Computed values

* zinc-blende ZnO, (110) slab, slab thickness = 8.0 Å: DFT-LDA computed bandgap energy 1.24 eV [lab value: bulk ZnO (zinc blende, F-43m): band gap 3.27 eV]
* SnSTe [No. 156]: PBE+D3(BJ) computed bandgap energy 0.00 eV